Computed values

Formula; Space group; System; Method; Remark; Result
excess In atom in non-crystalline Ta2O5; -; charge +2, mean over cells' lowest sites; DFT (r2SCAN); "this method missed its lab check; a learned potential made the glass"; nearest-neighbor distance of In 2.17 Å
wz-ZnO; -; (0001) film at +2% biaxial strain; DFT (r2SCAN); not checked against measurements; "static dielectric constant perpendicular to c at fixed strain 9.23; static dielectric constant parallel to c at constant strain, ε∥^S 10.16"
wurtzite-type GaN with boron substituted on 4.17% of the cation sites; -; (0001) film at -1% biaxial strain, one quasi-random Ga46B2N48 cell, single domain; DFT (r2SCAN); not checked against measurements; "piezoelectric tensor component e33 0.55 C m⁻²; piezoelectric tensor component e31 -0.49 C m⁻²; piezoelectric tensor component e15 -0.31 C m⁻²; clamped-film piezoelectric coefficient e31,f -0.62 C m⁻²"
amorphous InGaZnO_x (In/Ga/Zn molar ratio 5/1/6); -; "O atom (bonded to 2 In, 1 Ga and 1 Zn; 2.88 Å from the defect) at an O vacancy holding one H (charge +1; as H on metal; the missing O was bonded to 3 In; nearest metals In at 2.1 Å, In at 2.3 Å, In at 2.6 Å, In at 2.9 Å and In at 3.3 Å)"; LAK on r²SCAN geometries; "such values missed their lab check; a learned potential made the glass"; nuclear quadrupole coupling constant C_Q of ¹⁷O -2.72 MHz
the gas-phase oxidative addition RhCl3 + SiH4 → RhH(SiH3)Cl3; -; -; ωB97X-D3(BJ); -; "separation between the Si and H atoms of the second reactant's reacting bond 1.48 Å; Si–H Mayer bond order in the second reactant (reacting bond) 0.96; net atomic charge of Si in the second reactant from Hirshfeld analysis 0.29 e"
amorphous InGaZnO_x (In/Ga/Zn molar ratio 2/1/3); -; O atom (bonded to 3 In and 1 Zn at 1.96 to 2.22 Å), defect-free, quenched sample 1; r²SCAN with semicore states; "such values missed their lab check; a learned potential made the glass"; nuclear quadrupole coupling constant C_Q of ¹⁷O -2.18 MHz
cluster of 3 Ni atoms on the bare TiN(100) surface; -; unreacted with the surface; RPBE; the same calculation in r2SCAN+rVV10 missed its lab check; energy of the heaped or upright form less the flat-lying form -0.02 eV
gaseous HfCpF3⁻; -; doublet, anion of: (cyclopentadienyl)trifluorohafnium; ωB97X-D3(BJ); the ion is at best metastable; vibrational zero-point energy 2.420 eV
BaIrIn2; Cmcm; r2SCAN structure, axes a < c < b; LAK + Boltzmann transport with a constant mean free path; "the same calculation in r2SCAN missed its lab check; so anisotropic that a polycrystal's value can lie far from the mean"; "Hall carrier density at 295 K from the absolute value of the average Hall coefficient 2.66 ×10²² cm⁻³; Hall mobility per nanometre of carrier mean free path (T = 295 K) 1.09 cm²/(V s)"
the reaction SiOCH(CH2N(CH3)2)(CH3)* → dmap* + Si* on Si-terminated NiSi2(111); -; dmap: 1-dimethylamino-2-propoxide; RPBE//rev-vdW-DF2; no saddle was found on the path; barrier along the proposed path, relative to the adsorbed reactant 0.07 eV
Zn at the Σ7 (321)[-111] symmetric tilt grain boundary in bcc Mo; -; one solute atom per 0.93 nm²; DFT (r2SCAN); only its sign was checked against measurements; "change in Griffith work of interfacial separation per solute atom (Rice-Wang, negative if embrittling), solute at the energetically preferred site on either fracture surface -0.70 eV; change in ideal work of separation per area, solute in its most stable free-surface site on either side -0.12 J m-2"
reduced-density amorphous InGaZnO4 (ρ = 5.24 g cm⁻³); -; "H atom (neighbours Ga at 1.55 Å (which has 4 O); nearest O at 2.57 and 2.61 Å) at interstitial H (charge -1; as H on metal; nearest metals Ga at 1.5 Å, Zn at 2.7 Å, Ga at 2.8 Å, Ga at 3.0 Å and In at 3.0 Å)"; LAK on r²SCAN geometries; "such values missed their lab check, which had only other elements; a learned potential made the glass; usually not the lowest form at this charge"; "quadrupolar coupling C_Q(²H) 0.078 MHz; η (EFG) 0.09"
SiH2N(C(CH3)(NCH3))(CH3) adsorbate on the Ni(111) slab; -; -; rev-vdW-DF2; this method missed its lab check; formation energy referenced to gas-phase CH4, NH3, SiH4 and H2 1.73 eV
hydroxylated (-111) surface of monoclinic HfO2 with 2.3 terminal OH/nm² and 2.3 bridging OH/nm²; -; "band of the O-H stretch of OH bonded to two Hf (the higher in wavenumber of 2 such; one mode per cell) at the reacting site after the step O-HfCl3* + H2O → O-HfCl2(OH)* + HCl (earlier: HfCl4 binds at O-H and loses Cl as HCl), 1.3 nm² cell"; DFT (PBEsol); "not checked against measurements; the product may have lower forms"; IIR per cell (E ⊥ surface) 0.0 km/mol
Si2N2O glass; -; one Ne atom; transition-state theory on r²SCAN on r²SCAN+rVV10 geometries; "not checked against measurements; a learned potential made the glass; uncertain by an order of magnitude or more; a real film may be far more permeable"; "log₁₀[P/(mol m⁻¹ s⁻¹ Pa⁻¹)] for the dilute gas at 25 °C, 5-cell median -46.4; log₁₀[P/(mol m⁻¹ s⁻¹ Pa⁻¹)] for the dilute gas at 200 °C, 5-cell median -34.5; log₁₀[P/(mol m⁻¹ s⁻¹ Pa⁻¹)] for the dilute gas at 400 °C, 5-cell median -28.4; log₁₀[P/(mol m⁻¹ s⁻¹ Pa⁻¹)] for the dilute gas at 900 °C, 5-cell median -22.3"
polar orthorhombic (Pca21) HfO2 with Sb on 18.8% of the cation sites and compensating vacancies on 4.69% of the O sites; -; stress-free, one quasi-random Hf26Sb6O61 cell; r²SCAN+rVV10; -; "effective coordination number of antimony 4.3; mean bond distance of Sb to its bonded neighbours 2.122 Å; effective coordination number of hafnium 6.4; mean bond distance of Hf to its bonded neighbours 2.121 Å; effective coordination number of oxygen 3.2; mean bond distance of O to its bonded neighbours 2.122 Å"
β-ZrF4(100); -; reaction Zr* + 4 F* + 4 CH3OH(g) → Zr vacancy + Zr(OCH3)4(g) + 4 HF(g) at a top Zr atom (originally bonded to 6 F), 1.54 nm² cell; rev-vdW-DF2//r²SCAN+rVV10; r2SCAN+rVV10 missed its lab check on which materials etch; net reaction energy per atom removed 4.38 eV
amorphous Al2O3 with a surface OH density of 7.2 nm⁻²; -; Ti atom (bonded to 4 F, and to 3 O of the surface) of intact adsorbed TiF4, coverage 0.90 per nm²; r²SCAN+rVV10; "one small patch, and a learned potential made the glass; the surface is metastable, as it has a lower form; partly dissociated, with a bond stretched by over 18%; a bond of the surface opens"; "shortest Ti–F bond length 1.79 Å; d_max(Ti–F) 2.09 Å; shortest Ti–O bond length to the surface 2.22 Å; maximum bond length r_max(Ti–O_surf) 2.34 Å; height h above the top non-H atom of the adsorbate-free slab 0.2 Å"
C dangling bond (backed by three Si) near the interface of nitrided SiO2 on 4H-SiC(11-20); -; 0.8 Å into the 4H-SiC from interface 2; TASK; "one site in one model; the same calculation in HSE06 failed its lab check"; effective electron correlation energy, U_eff, of the defect in charge state 0 1.85 eV
vacancy-compensated In-doped Pca2₁ Hf0.5Zr0.5O2, In on 12.5% of cation sites and vacancies on 3.12% of O sites; -; stress-free, one quasi-random Hf14Zr14In4O62 cell; DFT (PBEsol); not checked against measurements; ε∞ (mean) 5.23
Ti in place of one Pd atom in the top plane of the Pd(100) surface; -; -; rev-vdW-DF2; -; "signed vertical distance of Ti above the clean slab's top atoms -0.21 Å; deviation of the titanium atom from the regular lattice position 0.21 Å; shortest Ti–Pd distance 2.58 Å; Bader charge on Ti 1.38 e; maximum displacement of the host atoms 0.14 Å"
AlHCl2 on Al/Sc-terminated Al3Sc(111); -; -; rev-vdW-DF2; -; "ΔZPE of adsorption 0.03 eV; net QTAIM charge on the adsorbate -0.64 e; ΔΦ (after minus before adsorption) at one adsorbate per 1.16 nm² 0.67 eV; highest harmonic vibrational frequency of the adsorbate 1501 1/cm"
gaseous GeN; -; name: germanium mononitride; ωB97M-V without VV10//ωB97X-D3(BJ); -; dipole moment μ 3.20 D
defect complex V_O + 2 H near the heterointerface of an amorphous Al2O3 film on amorphous InGaZn4O7; -; 1.0 Å into the amorphous InGaZn4O7 from interface 1; HISS; "one site in one model; one charge is only metastable; the same calculation in HSE06 missed its lab check"; (+2/+1) charge transition level above the VBM of amorphous InGaZn4O7 5.71 eV